Task: estimate the r²SCAN molecular dynamics result for one impact of a neutral 25 eV Kr atom on (100) surface of silicon, initially bare with p(2×2) buckled dimers, after addition of 13.5 fluorine atoms per square nanometer (perpendicular incidence, aimed 0.1 Å off the highest Si atom, path 1.30 Å from F (0.8 Å above the top) and 1.50 Å from F (0.6 Å above the top), substrate at 0 K, depths from the host's highest atom, positive downward, negative above) (remark: one trajectory, not a mean).
Answer: gain in potential energy (at 1.3 fs) -0.03 eV, gain in potential energy (at 9.8 fs) 0.16 eV, gain in potential energy (at 18.5 fs) 1.75 eV, gain in potential energy (at 27.9 fs) 6.69 eV, gain in potential energy (at 34.7 fs) 10.26 eV and gain in potential energy (at 46 fs) 12.06 eV

Task: estimate the r²SCAN molecular dynamics result for the recoil ejection of Ga(OH) from the surface of OH/H-terminated GaAs(110) surface, with one OH atop every topmost Ga and one H atop every topmost As (single 6.641 eV recoil event, entire Ga(OH) fragment knocked perpendicularly away from the surface, initially held by 3 Ga–As bonds with its Ga atom 1.94 Å lower than the highest atom, lateral cell area 1.35 nm², 0 K) (remark: may be off, as the trajectory didn't conserve energy well).
Answer: gain in potential energy (at 13.3 fs) 0.57 eV, gain in potential energy (at 28.3 fs) 1.60 eV, gain in potential energy (at 44.8 fs) 2.63 eV, gain in potential energy (at 62.8 fs) 3.34 eV, gain in potential energy (at 86.8 fs) 4.07 eV and gain in potential energy (at 118.3 fs) 4.83 eV

Q: What does r²SCAN molecular dynamics give for the recoil ejection of N from the surface of clean GaN(10-10) (single trajectory, N bonded to 4 Ga atoms of the slab and 0.91 Å lower than the highest atom, given 9.16 eV of kinetic energy along the outward normal, 0.99 nm² supercell, T = 0 K)?
A: The gain in potential energy (at 55.15 fs) is 7.61 eV, the gain in potential energy (at 74.76 fs) is 8.01 eV and the gain in potential energy (at 97.22 fs) is 8.40 eV.

Task: estimate the r²SCAN molecular dynamics result for one impact of a neutral 50 eV Ar atom on F-bearing amorphous Al2O3, rearranged (incidence ⊥ surface, Al 0.41 Å off the incident axis at depth 1.6 Å, O 1.94 Å off it at depth 0.8 Å, slab T = 0 K, depth from the top host atom (+ below, − above)) (remark: one trajectory, not a mean; a learned potential made the glass).
Answer: gain in potential energy (at 355 fs) 13.15 eV and gain in potential energy (at 521.1 fs) 7.97 eV

Q: What does r²SCAN molecular dynamics give for the recoil ejection of SiHCl2 from the surface of (100) face of Si0.5Ge0.5, 2×1 reconstructed and covered with one hydrogen per dimer atom, after gaining 4.9 HCl units per square nanometer (individual trajectory after a 2.918 eV surface-normal kick toward the vacuum on SiHCl2 as a whole, linked to the slab by 1 Si–Ge bond, its Si located 2.42 Å below the uppermost atom, 1.22 nm² cell at 0 K) (remark: may be off, as the trajectory didn't conserve energy well)?
A: The gain in potential energy (at 22.79 fs) is 0.47 eV, the gain in potential energy (at 49.19 fs) is 1.19 eV, the gain in potential energy (at 82.19 fs) is 1.94 eV, the gain in potential energy (at 132.79 fs) is 2.36 eV, the gain in potential energy (at 220.79 fs) is 2.38 eV and the gain in potential energy (at 352.79 fs) is 2.53 eV.

Q: What does r²SCAN molecular dynamics give for the recoil ejection of F from the surface of fluorinated monoclinic ZrO2(-111) at a coverage of 18.0 F nm⁻² (T = 0 K, cell area A = 1.33 nm², E_recoil = 7.175 eV, outward and ⊥ surface, outermost F bound to 1 surface Zr, single trajectory)?
A: The gain in potential energy (at 6.56 fs) is 1.56 eV, the gain in potential energy (at 14.32 fs) is 3.34 eV, the gain in potential energy (at 22.14 fs) is 4.41 eV, the gain in potential energy (at 33.57 fs) is 5.32 eV, the gain in potential energy (at 47.31 fs) is 5.72 eV and the gain in potential energy (at 62.81 fs) is 5.94 eV.

Q: What does r²SCAN molecular dynamics give for the recoil ejection of H3O from the surface of amorphous HfO2 with 6.7 OH per nm², then modified (added HCl: 6.7 per nm²) (one trajectory at 0 K in a 1.19 nm² cell, H3O (no covalent bonds to the surface, O 0.41 Å under the highest atom) recoiling as a whole along the outward normal with 3.361 eV) (remark: may be off, as the trajectory didn't conserve energy well; a learned potential made the glass)?
A: The gain in potential energy (at 102.64 fs) is 1.96 eV and the gain in potential energy (at 126.38 fs) is 1.63 eV.